First-principles data

Formula, Case, Theory, Remark, Result
wurtzite AlN with Sr on 4.17% of the cation sites and Si on 4.17% of the cation sites, "stress-free, one quasi-random Al44Sr2Si2N48 cell", DFT-LDA, -, clamped static relative permittivity perpendicular to the c axis 8.52; static dielectric tensor component ε33 at fixed strain 10.66
Al-substituting Mn at the [001] symmetric tilt Σ5 (310) grain boundary in CsCl-type NiAl, "substituting for Al 1.3 Å from the boundary plane, one solute atom per 0.78 nm²", r2SCAN meta-GGA, not checked against measurements, "solute binding energy relative to a substitutional site in bulk NiAl, negative if bound -0.09 eV"